{"compound": "amorphous InGaZnO4 of low density (4.75 g/cm³)", "system": "O atom (bonded to 2 In and 1 Ga at 1.81 to 2.21 Å), defect-free, quenched sample 1", "method": "r²SCAN with semicore states", "remark": "such values missed their lab check; a learned potential made the glass; the sign means little, as η is near 1", "¹⁷O QCC (C_Q) [MHz]": -5.66}